Calculated properties

Mo$_3$B (space group Cmcm)
functional: r2SCAN meta-GGA
transition temperature T$_c$ calculated with μ* set to 0.10: 12 K
transition temperature T$_c$ calculated with μ* set to 0.16: 7.4 K